First-principles data

With r2SCAN meta-GGA, we obtain for CaIrZnAl (C2/m) an elastic shear modulus of 30.8 GPa, an elastic modulus (E) of 78.3 GPa, a Poisson's ratio ν of 0.27, a density of 6.87 g cm⁻³, a hydrostatic bulk modulus of 55.2 GPa and a universal anisotropy factor AU of 0.42.